Calculated properties

[r2SCAN] Si vacancy with added H near the interface of pseudomorphic Si0.5Ge0.5 on Si(001), located in Si, interface 1 at a distance of 3.4 Å (remark: one site in one model; shallow levels aren't counted): stable charge with the Fermi level at the VBM of Si0.5Ge0.5 = 0.00 e, stable charge with the Fermi level at the CBM of Si0.5Ge0.5 = -1 e